First-principles data

tetragonal ScNiAl$_{2}$ in No. 123 / WC / computed band-gap energy 0.00 eV
trigonal AgAlS$_{2}$ (silver aluminum disulfide) in No. 156, +3% biaxial strain in the (0001) plane / DFT-PBEsol / lowest optical-branch frequency at the BZ center (negative for an imaginary mode) 49.64 1/cm / relative permittivity ε$_{r}$ (electronic contribution, averaged over directions) 7.932 / directionally averaged long-wavelength refractive index 2.816 / birefringence Δn (n$_{e}$ − n$_{o}$) 0.112 [experimental value: unstrained AgAlS2 (chalcopyrite, I-42d): refractive index = 2.3]
tetragonal Nb$_{2}$MoAu in No. 123 / AM05 / DOS within ~0.2 eV of E$_{F}$ 0.862 states/eV per atom / Fermi velocity averaged over the Fermi surface 3.734 10⁵ m/s
tetragonal Ca$_{3}$BeN$_{2}$O in No. 123, on the lattice of Sr3BeN2O / DFT-r2SCAN / lowest optical-branch frequency at the BZ center (negative for an imaginary mode) -48.74 1/cm